a free-standing (001) film of 6 cation layers cut from polar orthorhombic (Pca21) HfO2, polar axis c, with 1 × (NH2⁻ added on the positive face and H⁺ added on the negative face) per 26 Å² cell by r²SCAN+rVV10 (remark: not checked against measurements; sensitive to the arrangement of H) → difference in vacuum energy level, positively poled face minus negatively poled face -1.31 eV
AlAs (aluminum arsenide), Vac<sub>Al</sub>-Vac<sub>As</sub> associate, charge -2, atom: Al with 3 As at 2.48 to 2.50 Å, 2.2 Å from the defect by PBEsol ΔSCF on r²SCAN geometries (remark: such values missed their lab check, which had only other elements) → E<sub>B</sub>(Al 2p) − E<sub>B</sub>(Al 2p, perfect crystal) -0.33 eV
cyclo[CH2CH2CHCHCH] adsorbed on Mo(110) by rev-vdW-DF2 → shortest C-Mo distance (adsorbate C, surface Mo) 2.15 Å, longest carbon-carbon bond length in the adsorbate 1.56 Å
gas-phase silylation reaction CuCl + SiHCl<sub>3</sub> → Cu(SiCl<sub>3</sub>) + HCl by ωB97X-D3(BJ) → activation entropy at 298 K and 1 bar relative to the separated reactants on the singlet surface -128.0 J/(mol K), zero-point energy correction to the activation enthalpy from separated reactants (singlet pathway) -4.6 kJ/mol
SrTiO<sub>3</sub> with the perovskite structure, (001) film clamped to the lattice of CaRuO3, space group I4cm, pseudocubic axes a ≤ b, single domain at 0 K and fixed strain by r²SCAN+rVV10 with PBEsol's Born charges and ε∞ (remark: this method missed its lab check; the cell is polar, so this may be a frozen ferroelectric's response; r2SCAN+rVV10 missed a lab check of how strain shifts anatase's soft mode; omits the quantum motion that keeps real SrTiO3 non-polar) → polarisation response to a 1 MV/cm field normal to the film, in the more polarisable sense 6.29 μC/cm², energy-storage density W at 1 MV/cm normal to the film in the softer sense 3.44 J/cm³
unimolecular decomposition of ZnHI(g) to ZnI(g) and H(g) by B2GP-PLYP-D3(BJ)//ωB97X-D3(BJ) (remark: not checked against measurements) → bond dissociation energy (BDE) at 0 K 3.13 eV
gas-phase reaction Ge(NH2)(NMe2)3 → Ge(NH2)(NMe2)2 + NMe2 by r²SCAN-D4//PBE0-D3(BJ) (remark: not checked against measurements) → bond dissociation enthalpy at 298 K 262.2 kJ/mol
wurtzite CoO(0001) with 5.7 bridging OH per nm² (a model of native cobalt oxide), reaction Ru(EtCp)2 → C14H17Ru* + H* (by C-H scission; Ru(EtCp)2 = bis(ethylcyclopentadienyl)ruthenium) at a full inhibitor layer of butanethiol (bound by BuSH + OH* → C4H9S* + H2O; 5.7 per nm²), less one molecule per cell,, supercell area of 1.40 nm² by HSE06-D3(BJ)//r²SCAN+rVV10 (remark: not checked against measurements; from a constrained structure, not a true saddle) → transition-state energy relative to the separated reactants 2.86 eV, E<sub>a</sub> from the adsorbed state 3.44 eV, increase in TS energy caused by the inhibitor, relative to the uninhibited surface, each at its best site 2.71 eV
amorphous InGaZnO4 (cooled at 3 K/ps), H on metal at interstitial H (charge -1) by r2SCAN (remark: such values missed their lab check, which had only other elements; a learned potential made the glass; most sites include a lasting rearrangement of the glass; most sites probably have a lower form) → size of the quadrupole coupling C_Q of ²H (mean over the 5 sites where it's bonded to 1 In and 1 Zn) 0.056 MHz, size of the quadrupole coupling C_Q of ²H (mean over the 3 sites where it's bonded to 1 In and 2 Zn) 0.034 MHz, size of the quadrupole coupling C_Q of ²H (mean over the 4 sites where it's bonded to 2 Zn) 0.046 MHz
the gas-phase reaction InCp + HF → InF + CpH by transition-state theory on PBE0-D3(BJ) (remark: not checked against measurements; the saddle lies below the separated products; the barrier from the reactants' complex may be much higher) → log10(k′/s⁻¹), with k′ the pseudo-first-order rate constant at 100 Pa co-reactant and 200 °C 1.8, log10(k′/s⁻¹), with k′ the pseudo-first-order rate constant at 100 Pa co-reactant and 300 °C 2.1, log10(k′/s⁻¹), with k′ the pseudo-first-order rate constant at 100 Pa co-reactant and 400 °C 2.3
the gas-phase dissociation SiCpH3 → SiH3 + Cp by ωB97M-V//ωB97X-D3(BJ) (remark: not checked against measurements) → bond dissociation energy (BDE) at 0 K 3.00 eV
bare Ru(0001) slab, reaction Hf(NMe2)4 → C8H23HfN4* + H* (by C-H scission; Hf(NMe2)4 = tetrakis(dimethylamido)hafnium) at a full inhibitor layer of N,N-dimethylaniline (bound by PhNMe2 → C8H10N* + ½ H2; 1.9 per nm²), less one molecule per cell,, surface cell area 1.57 nm², p = 10 Pa by transition-state theory on optB88-vdW//r²SCAN+rVV10 (remark: not checked against measurements; assumes that the H is carried off; with estimated vibrations) → log10(r<sub>net</sub> / s⁻¹) per site at 150 °C, competing reactions neglected 4.1, log10(r<sub>net</sub> / s⁻¹) per site at 250 °C, competing reactions neglected 4.1, log10(r<sub>net</sub> / s⁻¹) per site at 350 °C, competing reactions neglected 4.0